First-principles data

## α-cristobalite SiO<sub>2</sub>(101) with 4.9 Q³ silanols/nm², C atom (in C12H29HfO4; bonded to 3 H and C; one of 8 alike) of reacted Hf(OiPr)4 (turned into C12H29HfO4 (with H from the slab, on O)), coverage 0.61 per nm²
PBEsol ΔSCF on r2SCAN+rVV10 geometries results
remark: not checked against measurements; other products may be lower
core-level C 1s binding-energy shift (relative to C bonded to 3 H and C in gaseous Hf(OiPr)4): -0.32 eV